DFT results

DFT-r2SCAN gives one Cl atom replacing one O atom in amorphous In-Zn oxide (In:Zn atomic ratio 2:1) (at an O site originally bonded to In at 2.10 Å, In at 2.18 Å, In at 2.26 Å, In at 2.26 Å, Fermi level at the conduction band minimum, against ½Cl2 and ½O2) (remark: a learned potential made the glass; not checked against measurements; one site in one model; the ion has left its site, so it's more like an interstitial near a neutral vacancy; in a larger cell the conduction band may take its electrons) a formation energy (charge -1) of 2.71 eV.
HISS gives one N atom replacing one O atom in amorphous In-Ga oxide (In:Ga atomic ratio 3:1) (at an O site originally bonded to Ga at 1.84 Å, Ga at 1.98 Å, In at 2.24 Å, In at 2.43 Å, Fermi level at the conduction band minimum, against ½N2 and ½O2) (remark: a learned potential made the glass; not checked against measurements, and a related check on crystals missed; a single hole may be bound too weakly; one site in one model) a formation energy (charge 0) of 4.73 eV.
RPBE//rev-vdW-DF2 gives the Ru(CH3C(CH2)C(CH2)CH2)(CO)3 surface species on the Al-terminated (100) facet of RuAl (remark: the same calculation in rev-vdW-DF2 missed its lab check; some starts fell apart, so it may be short-lived) a formation energy (against Ru(s), CH4(g), H2O(g) and H2(g)) of 11.78 eV.
optB88-vdW//rev-vdW-DF2 gives SiH3SiH2SiH2 adsorbed on the Br-precovered Si-terminated C54-TiSi2(111) surface (8.8 Br/nm²) (1.36 nm² cell) (remark: the same calculation in rev-vdW-DF2 missed its lab check on clean surfaces; the surface itself rearranges; the layer rearranges into a higher form than its reference, and a lower one may exist; the layer has a lower arrangement that the search missed; the search may have missed a lower arrangement of the layer; may include a further rebuilding of the surface; the layer is metastable) a formation energy (against SiH4(g) and H2(g)) of 0.04 eV and a change in adsorption energy from the clean surface (positive if weaker) of 0.64 eV.
r2SCAN+rVV10//rev-vdW-DF2 predicts that AlH2(N(CH3)3) adsorbed on Ru(0001) (remark: the same calculation in rev-vdW-DF2 missed its lab check) has a formation energy (against Al(s), CH4(g), NH3(g) and H2(g)) of -1.11 eV.
rev-vdW-DF2 gives Ti(CH3)Cl2 adsorbed on the Al-terminated Al3Ti(110) surface (remark: this method missed its lab check) a formation energy (against Ti(s), CH4(g), HCl(g) and H2(g)) of -3.36 eV.
DFT-r2SCAN gives a self-trapped-hole peroxide center with net charge +2 in amorphous In-Zn mixed oxide ([In]:[Zn] = 1:1) (mean over sites at the top of the valence band, Fermi level at the conduction band minimum, against the perfect film) (remark: a learned potential made the glass; not checked against measurements, and a related check on crystals missed) a formation energy (charge +2) of 2.02 eV.
RPBE//rev-vdW-DF2 predicts that Pt(CH3)2(CO) adsorbed on Si-terminated PtSi(011) (axes b < a < c) (remark: the same calculation in rev-vdW-DF2 missed its lab check; some starts fell apart, so it may be short-lived) has a formation energy (against Pt(s), CH4(g), H2O(g) and H2(g)) of 3.50 eV.
rev-vdW-DF2 predicts that surface-bound CH3N(CH3)CH2CH(CH2)O on aluminum-terminated θ-CuAl2(001) (remark: this method missed its lab check; the surface itself rearranges) has a formation energy (against CH4(g), H2O(g), NH3(g) and H2(g)) of 2.43 eV.
DD-PBE0 gives an O vacancy holding one H in amorphous In-Ga-Zn oxide (In:Ga:Zn = 5:1:3) (mean over sites, Fermi level at the conduction band minimum, against ½O2 and ½H2) (remark: a learned potential made the glass; not checked against measurements) a formation energy (charge +1) of 3.19 eV.
rev-vdW-DF2 gives CH3CCHC(CH2)O on Al/Co-terminated CoAl(110) (remark: this method missed its lab check) a formation energy (against CH4(g), H2O(g) and H2(g)) of 4.36 eV.
RPBE//rev-vdW-DF2 gives adsorbed Mo(CH3C(CH2)(CH3)N) on Mo(321) (remark: the same calculation in rev-vdW-DF2 missed its lab check) a formation energy (against Mo(s), CH4(g), NH3(g) and H2(g)) of 3.70 eV.